Formula & Symmetry & System & Functional & Remark & Result \\
\hline
Zr2Pt2Se7Te & P3m1 & - & GFN1-xTB (tight binding) & doubtful: it relaxed to a cell whose proportions differ from the given one's by over 8% & average DOS within approximately ±0.4 eV of the Fermi level 1.060 states/eV per atom \\
Nb5Sn3C & P63/mcm & on the lattice of Nb5Al3C & DFT (r2SCAN) & - & average DOS within approximately ±0.4 eV of the Fermi level 0.536 states/eV per atom \\
TaNb$_3$Fe$_8$ & R3m, #160 & spin polarization neglected & DFT (PBEsol) & - & average DOS within approximately ±0.4 eV of the Fermi level 1.513 states/eV per atom; ΔE relative to the FM-initialized calculation 27.35 meV per Fe atom \\
WTiSn$_2$Se$_8$ & C2/m, #12 & - & hybrid DFT (HSE06) & doubtful: the average over energy may be far from the value at the Fermi level itself, and can even change the other way & average DOS within approximately ±0.4 eV of the Fermi level 0.344 states/eV per atom \\
CoPd$_4$ & I4/m, #87 & AFM stacking of FM (110) layers & DFT (r2SCAN) & - & average DOS within approximately ±0.4 eV of the Fermi level 1.433 states/eV per atom; highest spin moment of any atom 2.316 Bohr magnetons \\
TaIr$_3$O$_8$ & R$\bar{3}$, #148 & - & DFT (PBEsol) & - & average DOS within approximately ±0.4 eV of the Fermi level 0.412 states/eV per atom \\
HfNbCS & P$\bar{6}$m2, #187 & - & rev-vdW-DF2 & - & average DOS within approximately ±0.4 eV of the Fermi level 0.344 states/eV per atom \\
Pt$_3$Pd$_2$In & Fddd, #70 & - & DFT (PBEsol) & - & average DOS within approximately ±0.4 eV of the Fermi level 0.840 states/eV per atom \\